{"compound": "YTlGe", "space_group": "Cmcm", "system": "(010) facet, thickness t = 15.5 Å", "method": "PBE", "mean nearest-neighbor separation [Å]": 2.970, "extent of the slab's atomic coordinates along the surface normal [Å]": 13.51, "minimum distance between any two atoms [Å]": 2.905}
{"compound": "BaSeS", "space_group": "Cc", "system": "(010) facet, thickness t = 7.4 Å", "method": "PBE", "mean nearest-neighbor separation [Å]": 2.575, "extent of the slab's atomic coordinates along the surface normal [Å]": 5.607, "minimum distance between any two atoms [Å]": 2.254}
{"compound": "SnSb2Te4", "space_group": "R-3m", "system": "two-dimensional (2D) nanosheet, 1 monolayer", "method": "rev-vdW-DF2", "mean nearest-neighbor separation [Å]": 3.073, "thickness d from the bottommost to the topmost atom [Å]": 11.16, "unit-cell parameter a [Å]": 4.338}
{"compound": "HfZr2N3", "space_group": "I4/mmm", "system": "(110) facet, thickness t = 6.9 Å", "method": "PBE", "mean nearest-neighbor separation [Å]": 2.213, "extent of the slab's atomic coordinates along the surface normal [Å]": 4.782, "minimum distance between any two atoms [Å]": 2.142}
{"compound": "cubic CsO4Cl", "method": "PBE", "remark": "doubtful: the cell's symmetry or starting geometry may have kept it from a lower structure", "mean nearest-neighbor separation [Å]": 1.791}
{"compound": "TiGeSi", "space_group": "C2/c", "system": "(001) surface, 8.7 Å film", "method": "PBE", "mean nearest-neighbor separation [Å]": 2.533, "extent of the slab's atomic coordinates along the surface normal [Å]": 6.961, "minimum distance between any two atoms [Å]": 2.441}
{"compound": "arsenopyrite FeAsS", "system": "(010) facet, thickness t = 11.2 Å", "method": "PBEsol", "remark": "doubtful", "mean nearest-neighbor separation [Å]": 2.194, "extent of the slab's atomic coordinates along the surface normal [Å]": 9.941, "minimum distance between any two atoms [Å]": 2.076}
{"compound": "Re3Ir", "space_group": "I4/mmm", "system": "(100) facet, thickness t = 3.9 Å", "method": "PBEsol", "mean nearest-neighbor separation [Å]": 2.509, "extent of the slab's atomic coordinates along the surface normal [Å]": 1.769, "minimum distance between any two atoms [Å]": 2.487}
{"compound": "Si2GeSn", "space_group": "Cm", "system": "(010) facet, thickness t = 7.7 Å", "method": "PBEsol", "mean nearest-neighbor separation [Å]": 2.504, "extent of the slab's atomic coordinates along the surface normal [Å]": 5.351, "minimum distance between any two atoms [Å]": 2.375}
{"compound": "SrTe", "system": "(001)-cut slab, t ≈ 13 Å, outermost Sr atoms replaced with Ca", "method": "r2SCAN", "mean nearest-neighbor separation [Å]": 3.222, "thickness d from the bottommost to the topmost atom [Å]": 10.06, "nearest-neighbour distance from a substitution site to the rest of the slab [Å]": 3.129}
{"compound": "InGaSe2", "space_group": "P3m1", "system": "two-dimensional (2D) nanosheet, 2 layers thick", "method": "PBE+D3(BJ)", "mean nearest-neighbor separation [Å]": 2.571, "thickness d from the bottommost to the topmost atom [Å]": 13.30, "average interlayer spacing [Å]": 8.070}
{"compound": "WSiC2", "space_group": "R3m", "system": "(11-20) surface, 4.7 Å film", "method": "PBE", "mean nearest-neighbor separation [Å]": 1.877, "extent of the slab's atomic coordinates along the surface normal [Å]": 3.289, "minimum distance between any two atoms [Å]": 1.807}